DFT results

GW (G0W0 from PBE) run on tetragonal NbKO2S (P4mm), +4.5% equibiaxial strain in (001) finished: calculated smallest direct gap = 3.300 eV
HSE06@PBE run on orthorhombic AlGa5P6 (C222), +2.4% equibiaxial strain in (001) finished: calculated smallest direct gap = 1.998 eV
r2SCAN0 run on orthorhombic Hf2ScKO6 (Amm2), in the KScTi2O6 lattice finished: calculated smallest direct gap = 6.835 eV
HSE06 run on trigonal Ca2Mg4SbBi3 (P3m1) finished: calculated smallest direct gap = 1.350 eV
MS2 run on rhombohedral Zn3Mg2O5 (R3m), -2.25% equibiaxial strain in (11-20) finished: calculated smallest direct gap = 1.255 eV; vs observed: Zn0.6Mg0.4O (alloy, wurtzite, P63mc): optical gap 4.35 eV (film, 298 K, approximate, excitonic absorption edge, barrier layers, optical transmittance)
GW (G0W0 from PBE) run on orthorhombic Ge3SiO8 (Cmmm) finished: calculated smallest direct gap = 4.548 eV
RPBE run on tetragonal SnTiPb2O6 (P4mm) finished: calculated smallest direct gap = 2.106 eV
PBEsol run on tetragonal SnZnPb3S5 (I4mm), under an applied pressure of 2 GPa finished: calculated smallest direct gap = 0.570 eV
r²SCAN run on orthorhombic AuLiTe (Fddd) finished: calculated smallest direct gap = 2.033 eV
HSE06 run on tetragonal AlIn5As6 (P-4m2) finished: calculated smallest direct gap = 0.797 eV
HSE06@PBE run on monoclinic AsPN2Cl4 (Cm), +1.5% strain applied along the [010] axis finished: calculated smallest direct gap = 4.432 eV
PBEsol+D3(BJ) run on monoclinic Al4SbPAs2 (Pm), -0.75% strain applied along the [001] axis finished: calculated smallest direct gap = 0.631 eV
PBE+rVV10L run on trigonal Sn3S2Se4 (P-3m1), P-3m1 ordered phase, 17% dissimilar pairs finished: calculated smallest direct gap = 0.820 eV
PBE0 run on cubic thallium lead iodide (Pm-3m), in the CsPbI3 lattice finished: calculated smallest direct gap = 2.705 eV; vs observed: unstrained TlPbI3 (Cmcm): band gap 2.3 eV
HSE06 run on CdZnS2 (P3m1), +3% biaxial strain in the (0001) plane, other dimensions held finished: calculated smallest direct gap = 2.446 eV
PBE0@PBE run on In2AlGaAs4 (Pm) finished: calculated smallest direct gap = 1.688 eV